Sc2W3N6 in Cm, no. 8 was studied in r²SCAN, where its average volume per atom equals 11 Å³ per atom. Ta2Se5 in Pm, no. 6 was studied in r2SCAN+rVV10, where its average volume per atom equals 24 Å³ per atom.